DFT (r2SCAN) predicts that Sr$_{3}$Co$_{4}$Sn$_{4}$ (space group No. 217) has a magnitude of m$_{s}$(Co) with SOC of 1.67 Bohr magnetons and a net spin magnetisation including spin-orbit coupling of 3.17 μB per formula unit.
DFT (r2SCAN) predicts that Laves phase U$_{2}$Fe$_{3}$Ge has a magnitude of m$_{s}$(U) with SOC of 1.62 Bohr magnetons, a magnitude of m$_{s}$(Fe) with SOC of 2.28 Bohr magnetons and a net spin magnetisation including spin-orbit coupling of 2.13 μB per formula unit.
DFT (r2SCAN) gives TaNi$_{8}$Rh$_{6}$ (space group No. 2) a magnitude of m$_{s}$(Ta) with SOC of 0.17 Bohr magnetons, a magnitude of m$_{s}$(Rh) with SOC of 0.55 Bohr magnetons and a net spin magnetisation including spin-orbit coupling of 8.64 μB per formula unit.
DFT (r2SCAN) gives PuPdP (space group No. 194) a magnitude of m$_{s}$(Pu) with SOC of 4.73 Bohr magnetons.
DFT (r2SCAN) predicts that PaOCl$_{2}$ (space group No. 55) has a magnitude of m$_{s}$(Pa) with SOC of 0.72 Bohr magnetons.
DFT (r2SCAN) gives Na$_{3}$Mn$_{2}$NpS$_{6}$ (space group No. 12) a magnitude of m$_{s}$(Mn) with SOC of 4.13 Bohr magnetons, a magnitude of m$_{s}$(Np) with SOC of 2.79 Bohr magnetons and a net spin magnetisation including spin-orbit coupling of 11.87 μB per formula unit.
r2SCAN+U predicts that RaLa$_{2}$Cr$_{2}$O$_{7}$ (space group No. 139) has a magnitude of m$_{s}$(Cr) with SOC of 2.38 Bohr magnetons.
DFT (r2SCAN) predicts that Pu$_{2}$O$_{2}$S (plutonium(III) oxysulfide) (space group No. 164) has a magnitude of m$_{s}$(Pu) with SOC of 4.13 Bohr magnetons.
DFT (r2SCAN) predicts that B19 TiPt (space group Pmma) has a magnitude of m$_{s}$(Ti) with SOC of 0.31 Bohr magnetons.
r2SCAN+rVV10 gives HgTaI$_{6}$ (space group No. 12) a magnitude of m$_{s}$(Ta) with SOC of 0.38 Bohr magnetons.
r2SCAN+rVV10 gives Mn$_{3}$PtTe$_{8}$ (space group No. 166) a magnitude of m$_{s}$(Mn) with SOC of 3.65 Bohr magnetons, a magnitude of m$_{s}$(Te) with SOC of 0.15 Bohr magnetons and a net spin magnetisation including spin-orbit coupling of 9.52 μB per formula unit.
DFT (r2SCAN) predicts that Ag6UF12 (space group No. 148) has a magnitude of m$_{s}$(U) with SOC of 0.82 Bohr magnetons and a net spin magnetisation including spin-orbit coupling of 1.90 μB per formula unit.
DFT (r2SCAN) gives MnPt$_{12}$Ga$_{3}$ (space group No. 123) a magnitude of m$_{s}$(Mn) with SOC of 4.06 Bohr magnetons.
DFT (r2SCAN) gives HfCo$_{4}$Ir (space group No. 216) a magnitude of m$_{s}$(Hf) with SOC of 0.26 Bohr magnetons, a magnitude of m$_{s}$(Co) with SOC of 1.87 Bohr magnetons, a magnitude of m$_{s}$(Ir) with SOC of 0.62 Bohr magnetons and a net spin magnetisation including spin-orbit coupling of 7.19 μB per formula unit.
DFT (r2SCAN) predicts that CoRuIr$_{3}$ (space group No. 12) has a magnitude of m$_{s}$(Co) with SOC of 2.05 Bohr magnetons and a net spin magnetisation including spin-orbit coupling of 2.36 μB per formula unit.
DFT (r2SCAN) gives K2SrHgF8 (space group P2/m) a magnitude of m$_{s}$(Hg) with SOC of 0.51 Bohr magnetons and a net spin magnetisation including spin-orbit coupling of 1.95 μB per formula unit.
r2SCAN+U gives LiCr$_{2}$SbO$_{6}$ (space group No. 146) a magnitude of m$_{s}$(Cr) with SOC of 2.46 Bohr magnetons and a net spin magnetisation including spin-orbit coupling of 6.00 μB per formula unit.
DFT (r2SCAN) gives CaTiIrO$_{6}$ (space group No. 163) a magnitude of m$_{s}$(Ir) with SOC of 1.06 Bohr magnetons and a magnitude of m$_{s}$(O) with SOC of 0.16 Bohr magnetons.
r2SCAN+rVV10 gives Rb$_{3}$PuBr$_{7}$ (space group No. 8) a magnitude of m$_{s}$(Pu) with SOC of 3.82 Bohr magnetons.
DFT (r2SCAN) gives Fr$_{2}$RbNbF$_{6}$ (space group No. 225) a magnitude of m$_{s}$(Nb) with SOC of 0.99 Bohr magnetons.
r2SCAN+U+rVV10 predicts that BiCu$_{3}$O$_{2}$(SeO$_{3}$)$_{2}$Cl (space group No. 59) has a magnitude of m$_{s}$(Cu) with SOC of 0.70 Bohr magnetons and a net spin magnetisation including spin-orbit coupling of 2.99 μB per formula unit.
r2SCAN+rVV10 predicts that Li3Ce3PaSe8 (space group R-3m) has a magnitude of m$_{s}$(Ce) with SOC of 1.00 Bohr magnetons, a magnitude of m$_{s}$(Pa) with SOC of 0.83 Bohr magnetons and a net spin magnetisation including spin-orbit coupling of 3.90 μB per formula unit.
r2SCAN+rVV10 predicts that RbPaTe$_{2}$ (space group No. 166) has a magnitude of m$_{s}$(Pa) with SOC of 1.39 Bohr magnetons.
DFT (r2SCAN) predicts that Y$_{2}$TiPt$_{4}$Al$_{3}$ (space group No. 115) has a magnitude of m$_{s}$(Ti) with SOC of 0.43 Bohr magnetons.